Calculated properties

Formula; Symmetry; Case; Method; Remark; Result
CaHfGeO5; C2/c; +3% biaxial strain in the (001) plane; r2SCAN meta-GGA; -; "ΔE vs. the undeformed cell 15.23 meV atom⁻¹; mean in-plane stress σ_∥ (positive = tensile) 5.876 GPa"
hcp gold; -; +1% strain applied along the [11-20] axis; r2SCAN meta-GGA; doubtful: the k-mesh, or the interpolation on it, may be too coarse; "ΔE vs. the undeformed cell 0.798 meV atom⁻¹; uniaxial normal stress (compression negative) 1.332 GPa"